First-principles data

Task: estimate the r2SCAN meta-GGA result for Cs5H4Br (space group C2/m) (remark: doubtful).
Answer: hole effective mass (harmonic mean over directions) 1.798 m₀

Task: estimate the TASK result for Sr2SiGeH12 (space group R-3m) (remark: doubtful).
Answer: hole effective mass (harmonic mean over directions) 0.973 m₀

Task: estimate the WC result for BaSI (space group C2/m).
Answer: hole effective mass (harmonic mean over directions) 1.454 m₀

Task: estimate the r2SCAN meta-GGA result for AcBr2I (space group Cmcm).
Answer: hole effective mass (harmonic mean over directions) 0.866 m₀

Q: What does rMS-RPBEl give for Ba3Sr3BiSb2Cl3 (space group Cm)?
A: The hole effective mass (harmonic mean over directions) is 0.623 m₀.

Q: What does r²SCAN+D3(BJ) give for Bi2Se2Te (space group R3m)?
A: The hole effective mass (harmonic mean over directions) is 0.292 m₀.

Q: What does r²SCAN+D3(BJ) give for SiGe3S8 (space group P1)?
A: The hole effective mass (harmonic mean over directions) is 1.456 m₀, the shear modulus (VRH average) is 9.32 GPa, the aggregate Young's modulus Y (VRH) is 23.68 GPa, the ΔE_mix vs. P21/c SiS2 and P21/c GeS2 is 0.796 meV atom⁻¹ and the Hill-averaged Poisson ratio is 0.270.

Q: What does r²SCAN+rVV10 give for BaCoTe2O8 (space group C2/m) (remark: doubtful)?
A: The hole effective mass (harmonic mean over directions) is 2.982 m₀.

Task: estimate the r2SCAN meta-GGA result for Ca3MgO8 (space group R-3).
Answer: hole effective mass (harmonic mean over directions) 1.941 m₀ and ΔE_mix vs. Pa-3 MgO2 and Pa-3 CaO2 22.85 meV atom⁻¹

Q: What does r2SCAN meta-GGA give for Pb5S3SeTe (space group Imm2)?
A: The hole effective mass (harmonic mean over directions) is 0.133 m₀.

Task: estimate the r2SCAN meta-GGA result for CaIn2Te3S (space group C2).
Answer: hole effective mass (harmonic mean over directions) 0.570 m₀

Q: What does HSE06 hybrid DFT give for Ca3PbGe2O8 (space group C2)?
A: The hole effective mass (harmonic mean over directions) is 1.279 m₀, the shear modulus (VRH average) is 35.03 GPa, the aggregate Young's modulus Y (VRH) is 93.22 GPa, the highest Γ-point phonon frequency of the simulation cell is 772.1 cm-1, the Hill-averaged Poisson ratio is 0.331 and the polycrystalline longitudinal sound velocity is 5.321 km/s.